Computed values

According to rev-vdW-DF2//r2SCAN+rVV10, the removal of one surface atom as SiH(g) on (11$\bar{2}$0) face of 4H-SiC, initially bare, after uptake of 1.9 H per square nanometre (1.07 nm² surface cell) (remark: not checked against measurements; an upper bound) has an energy cost of removal at the easiest site found, with any ligands abstracted from the surface of 8.83 eV.

At the HSE06//r2SCAN+rVV10 level, the removal of one surface atom as CBr4(g) on diamond(100)-(2×1), with one H on each dimer atom, after replacing 11.9 H per nm² by Br (1.01 nm² surface cell) (remark: not checked against measurements; a rebuilt layer, which a real surface needn't reach; an upper bound) shows an energy cost of removal at the easiest site found, with any ligands abstracted from the surface of 4.01 eV.

According to HSE06//r2SCAN+rVV10, the removal of one surface atom as GeF(g) on Ge(100)-(2×1), with one OH and one H on each dimer, and every OH on the same side of the row, after replacing 2.3 OH per nm² by F (1.28 nm² cell) (remark: not checked against measurements; an upper bound) has an energy cost of removal at the easiest site found, with any ligands abstracted from the surface of 4.68 eV.

According to rev-vdW-DF2//r2SCAN+rVV10, the removal of one surface atom as SiF2(g) on initially adsorbate-free Si(111)-(2×2) with adatoms and rest atoms, bearing 7.8 adsorbed HF per nm² (1.53 nm² surface cell) (remark: not checked against measurements; a rebuilt layer, which a real surface needn't reach; an upper bound) has an energy cost of removal at the easiest site found, with any ligands abstracted from the surface of 1.31 eV.

According to RPBE//r2SCAN+rVV10, the removal of one surface atom as GaBr3(g) on HBr-covered GaN(10$\bar{1}$0) (3.0 HBr/nm², initially bare) (0.99 nm² surface cell) (remark: not checked against measurements; an upper bound) has an energy cost of removal at the easiest site found, with any ligands abstracted from the surface of 6.08 eV.

At the RPBE//r2SCAN+rVV10 level, the removal of one surface atom as RuI3(g) on Ru(10$\bar{1}$0) + 8.7 I/nm² (adsorbed on the bare surface) (0.92 nm² surface cell) (remark: not checked against measurements; an upper bound; its electronic state is in doubt; r2SCAN+rVV10's magnetism here may be an artefact) shows an energy cost of removal at the easiest site found, with any ligands abstracted from the surface of 3.08 eV.

According to r2SCAN+rVV10, the removal of one surface atom as H2O(g) on aminated monoclinic HfO$_{2}$(001) slab (bridging NH$_{2}$: 3.8 nm⁻², bridging OH: 3.8 nm⁻²) with 5.7 HF nm⁻² adsorbed (1.05 nm² surface cell) (remark: not checked against measurements; a rebuilt layer, which a real surface needn't reach; an upper bound; the starting surface has a lower form) has an energy cost of removal at the easiest site found, with any ligands abstracted from the surface of 1.68 eV.

At the HSE06//r2SCAN+rVV10 level, the removal of one surface atom as CuCl(g) on initially bare Cu2O(111), after adsorbing 14.5 HCl per nm² (1.24 nm² cell) (remark: not checked against measurements; a rebuilt layer, which a real surface needn't reach; an upper bound) shows an energy cost of removal at the easiest site found, with any ligands abstracted from the surface of 1.23 eV.

According to RPBE//r2SCAN+rVV10, the removal of one surface atom as SiO(g) on initially bare Si-Co-Si-trilayer-terminated CoSi$_{2}$(111) after adsorption of 3.6 O per nm² (1.10 nm² surface cell) (remark: not checked against measurements; a rebuilt layer, which a real surface needn't reach; an upper bound) has an energy cost of removal at the easiest site found, with any ligands abstracted from the surface of 3.41 eV.

According to r2SCAN+rVV10, the removal of one surface atom as TiF4(g) on clean TiO$_{2}$-terminated tetragonal SrTiO$_{3}$(001) surface after substitution of 7.4 O nm⁻² by 2 F each (1.21 nm² surface cell) (remark: not checked against measurements; a rebuilt layer, which a real surface needn't reach; an upper bound; the slab may be too thin) has an energy cost of removal at the easiest site found, with any ligands abstracted from the surface of 5.60 eV.

At the HSE06//r2SCAN+rVV10 level, the removal of one surface atom as H2O(g) on SnO$_{2}$(110) (rutile, initially clean) + 4.7 HF(ads) per nm² (1.29 nm² surface cell) (remark: not checked against measurements; an upper bound; sensitive to the slab's thickness) shows an energy cost of removal at the easiest site found, with any ligands abstracted from the surface of 2.96 eV.

According to RPBE//r2SCAN+rVV10, the removal of one surface atom as MoBr4(g) on Mo(100) + 15.2 Br/nm² (adsorbed on the bare surface) (0.79 nm² surface cell) (remark: not checked against measurements; a rebuilt layer, which a real surface needn't reach; an upper bound; its electronic state is in doubt; r2SCAN+rVV10's magnetism here may be an artefact) has an energy cost of removal at the easiest site found, with any ligands abstracted from the surface of -0.50 eV.

According to HSE06//r2SCAN+rVV10, the removal of one surface atom as SiF4(g) on (0001) surface of α-quartz SiO$_{2}$ with 9.7 F per nm², then 0.7 HF per nm² adsorbed (1.44 nm² surface cell) (remark: not checked against measurements; a rebuilt layer, which a real surface needn't reach; an upper bound) has an energy cost of removal at the easiest site found, with any ligands abstracted from the surface of 1.24 eV.

According to RPBE//r2SCAN+rVV10, the removal of one surface atom as SCl(g) on 1L MoS$_{2}$, adsorbed chlorine at an areal density of 8.6 atoms/nm² (1.40 nm² surface cell) (remark: not checked against measurements; a rebuilt layer, which a real surface needn't reach; an upper bound) has an energy cost of removal at the easiest site found, with any ligands abstracted from the surface of 2.09 eV.

According to r2SCAN+rVV10, the removal of one surface atom as Nb(g) on Nb(110) + 6.5 O/nm² (adsorbed on the bare surface) (0.92 nm² surface cell) (remark: not checked against measurements; an upper bound) has an energy cost of removal at the easiest site found, with any ligands abstracted from the surface of 7.36 eV.

According to rev-vdW-DF2//r2SCAN+rVV10, the removal of one surface atom as GeH4(g) on Si$_{0.5}$Ge$_{0.5}$(100) with the buckled-dimer p(2×2) reconstruction, originally bare, with an adsorbed H density of 8.2 atoms nm⁻² (1.23 nm² surface cell) (remark: not checked against measurements; a rebuilt layer, which a real surface needn't reach; an upper bound; its electronic state is in doubt; one random arrangement of the alloy) has an energy cost of removal at the easiest site found, with any ligands abstracted from the surface of 3.97 eV.